First-principles data

DD-PBE0 on HSE06 geometries gives a complex of substitutional F on the O site and substitutional La on the Al site in sapphire (aluminium oxide) (charge 0, spin 1/2, about C1 symmetry, nucleus: Al with 5 O at 1.81 to 2.03 Å, with the most spin) (remark: this charge is never the stable one) an e²qQ/h of ²⁷Al of -11.5 MHz and a Voronoi spin population of the atom of 0.335 electrons. rev-vdW-DF2 predicts that an ordered monolayer of the alcohol C4H10O (R-OH → RO* + ½ H2, R = butyl) on bare Cu(100) (3.94 molecules per nm², 1 per cell) (remark: this kind of calculation missed its lab check) has a coating thickness t (highest atom of the surface before coating to highest atom of the monolayer, H ignored) of 4.9 Å. harmonic transition-state theory on optB88-vdW//rev-vdW-DF2 predicts that the reaction CHOH* → HCO* + H* on Al-terminated NiAl(100) (remark: the same calculation in rev-vdW-DF2 missed its lab check on barriers) has a log10(k_1/s⁻¹), forward step, T = 200 °C of 9.8, a log10(k_1/s⁻¹), forward step, T = 300 °C of 10.4, a log10(k_1/s⁻¹), forward step, T = 400 °C of 10.8 and a log10 of the backward rate constant in site⁻¹ s⁻¹ at 300 °C and unit coverages of -4.7. binary-encounter-Bethe (BEB) theory on G0W0 levels//ωB97X-D3(BJ) gives gaseous Si(CF3)F (name: fluoro(trifluoromethyl)silicon) (remark: not checked against measurements) an electron impact energy at maximum σ_ion of 104 eV. RPBE predicts that Al GB diffusion, Σ13 (510)[001] symmetric tilt boundary in bcc Mo (remark: the same calculation in r2SCAN missed its lab check; may depend on the cell's width) has an activation energy in the easiest direction minus the bulk value of -1.56 eV and a Q_gb,min − Q_bulk + E_seg of -1.83 eV. rev-vdW-DF2 predicts that an ordered monolayer of the alcohol C12H26O (R-OH → RO* + ½ H2, R = dodecyl) on unmodified iridium (111) (coverage 5.24 molecules nm⁻², 1 per surface cell) (remark: this kind of calculation missed its lab check; such tilts were far too large) has an angle between the chain axis and the surface normal of 4 degrees. PBEsol on r2SCAN geometries predicts that an extra Ag atom in amorphous Ni50Ta50 (relaxed from the largest voids, mean over sites) (remark: not checked against measurements; a learned potential made the glass) has a solution energy with respect to elemental bulk Ag of 1.44 eV and an E_sol(TS) of the lowest-barrier hop, ref. bulk Ag of 3.35 eV. HSE06 hybrid DFT gives an O vacancy near the interface of amorphous Al2O3 on ZnO(11-20) (3.8 Å into the ZnO from interface 1, at a site bonded to 4 Zn) (remark: one site in one model) a total spin magnetisation in charge state +1 of 1 μ_B, a R_min(Zn-Zn) across the vacancy (charge +1) of 3.34 Å and a maximum Hirshfeld spin moment on a single atom (Zn), charge state +1 of 0.17 μ_B. HSE06 ΔSCF on r2SCAN+rVV10 geometries gives a C atom (in C2H3O2; bonded to 3 H and C) of the adsorbed product of the step OH* + AcOH → OAc* + H2O on hydroxyl-terminated beta-Ga₂O₃ (010) surface carrying 5.8 OH/nm² at terminal sites and 5.8 OH/nm² at bridging sites (surface concentration Γ = 0.73 nm⁻²) (remark: its lab check passed, but had no case like this; the product may have lower forms) an E_B(C 1s) (adsorbate-free surface E_vac = 0, calibrated to one experimental line) of 290.77 eV. rev-vdW-DF2 gives HCOOH/Ni(111), clean surface (adsorbed as the whole molecule, 1.20 per square nanometre) a closest bonding distance of adsorbate O to surface Ni of 2.00 Å. DD-PBE0 on HSE06 geometries predicts that a complex of substitutional Ge on the Zr site and substitutional Sc on the Zr site in monoclinic zirconium oxide (P2₁/c) (0 charge state, S = 1/2, symmetry close to C1) (remark: a lower, rearranged state exists) has a spin population summed over all Ge atoms of -0.01 electrons, a spin population summed over all O atoms of 1.03 electrons, a spin population summed over all Sc atoms of 0.00 electrons and a spin population summed over all Zr atoms of -0.02 electrons. r2SCAN meta-GGA predicts that In diffusion in bulk hcp Ru (remark: this method missed its lab check) has a total activation energy for diffusion of 4.77 eV.